Calculated properties

At the r2SCAN+rVV10 level, rhombohedral GaSeSi (space group R3̄m, rhombohedral) shows an average volume per atom of 23.2 Å3/atom.
According to DFT (r2SCAN), PtCd3Zn (space group R-3m) has an average volume per atom of 22.7 Å3/atom.